Calculated properties

DFT (r2SCAN) gives Ag₇Pd in #225 (on the lattice of PdZn7) a DOS within ~0.2 eV of EF of 0.211 states/eV per atom.